| crystal | space group | theory | magnetic moment per atom [Bohr magnetons per atom] |
|---|---|---|---|
| MgCuGa5 | P4/mmm, No. 123 | r²SCAN | 0.0 |
| Li5P | R3m, No. 160 | r²SCAN | 0.0 |
| RbCdSbTe3 | Cmc21 | r2SCAN+rVV10 | 0.0 |
| La4AuSbO4 | P4/mmm, No. 123 | r²SCAN | 0.0 |
| NaPdIn4 | Pmma | r²SCAN | 0.0 |
| Sn2I3Br | R-3m | r2SCAN+rVV10 | 0.0 |
| LiCaVO4 | Imma, No. 74 | r²SCAN | 0.0 |
| AgI | P-3m1 | r2SCAN+D4 | 0.0 |